Computed values

Q: What does rev-vdW-DF2 give for the reaction Ru(C2H5)Cp(CO)2* + O* → Ru(CH3CH)Cp(CO)2* + OH* on Ru(0001) (remark: this method missed its lab check)?
A: The activation barrier from reactants adsorbed at infinite separation is 1.31 eV.